DFT results

crystal & symmetry & case & theory & remark & result \\
\hline
C2 Si1 Ti1 & P6₃mc & - & PBE0 & - & calculated lowest direct bandgap 2.584 eV \\
Cd2 Mg1 O4 Zn1 & Pm & - & GGA-PBEsol & - & formation enthalpy -1.53 eV/atom \\
Li2 Si2 Sr1 & I4/mmm & - & PET-OMat-S (machine-learned potential) & - & B0 34 GPa \\
Ge3 Si5 Sn4 & Cm & -1% biaxial strain in the (010) plane & revPBE & - & density of states within about 0.4 eV of the Fermi energy 0.059 states/eV per atom; strain energy Es 2.069 meV/atom; average in-plane stress (tensile positive) -1.142 GPa \\
O6 Pb2 Ti1 Zr1 & I4mm & +1.5% uniaxial strain along [001] & PET-MAD-S 1.6 (machine-learned potential) & - & average volume per atom 13.7 Å³ per atom \\
Pt1 Se6 Sn1 W1 & P3m1 & at 0.5 GPa & GGA-PBEsol & - & density of states within about 0.2 eV of the Fermi energy 0.197 states/eV per atom \\
S3 Se1 Zr2 & - & sheet & DFT-LDA & - & calculated lowest direct bandgap 1.003 eV \\
Mn4 O8 Zn1 & C2/m & +0.8% biaxial strain in the (001) plane & CHGNet 0.3.0 (machine-learned potential) & - & average volume per atom 12.0 Å³ per atom \\
C8 Pb1 Si7 & P3m1 & at 10 GPa & GGA-PBEsol & - & calculated band gap 0.00 eV \\
Al1 La2 O6 Sc1 & I4/m & +1% biaxial strain in the (001) plane & r²SCAN & doubtful & directionally averaged hole effective mass (harmonic mean) 1.044 m₀ \\
C14 Ge1 Sn1 & P-4m2 & - & GGA-PBEsol & - & calculated lowest direct bandgap 1.685 eV \\
PbSiAs2 & R3m & at 4.5 GPa & r2SCAN+D3(BJ) & - & average volume per atom 25.5 Å³ per atom \\
C1 N1 Nb2 & Pmm2 & - & GGA-PBEsol & - & unit-cell parameter a 3.128 Å; b lattice parameter 4.390 Å; lattice parameter c 9.420 Å; density ρ 8.157 g/cm^3; mean nearest-neighbor separation 2.182 Å \\
Se5 Ta1 V1 & I4mm & - & GGA-PBE & - & net magnetic moment μ 0.04 μB/atom \\
B3 Ga1 N2 P2 & P-6m2 & - & rev-vdW-DF2 & doubtful: the gap is so narrow that the bands may be crossed or inverted & calculated lowest direct bandgap 0.090 eV \\
Co8 Dy3 Sn4 & P6₃mc & - & GGA-PBE & - & average volume per atom 17.0 Å³ per atom \\